DFT results

## bare Cu(111) versus methylated amorphous SiO2 (a model of SiOCH), with 2.8 Si-CH3 and 1.4 OH per nm², initial uptake of tricarbonyl(1,3-cyclohexadiene)ruthenium after the inhibitor bis(dimethylamino)dimethylsilane (100 Pa; a full layer wherever it stays), partial pressure of the precursor: 10 Pa
transition-state theory on r2SCAN+rVV10 (no better than guessing on published processes) results
remark: this method missed its lab check on sticking probabilities; first steps on ideal surfaces, not a film's selectivity; one patch of a glass that a learned potential made; the limits are for a further step that takes 1 s or no time; the slab may have a lower form; this approach missed its lab check on selectivity; uptake on SiOCH may be too high
lower limit of log10 r_uptake(Cu(111)) − log10 r_uptake(SiOCH) at 350 °C: 13.9
upper end of the range of log10(rate on Cu(111) / rate on SiOCH) for uptake at 350 °C: 16.4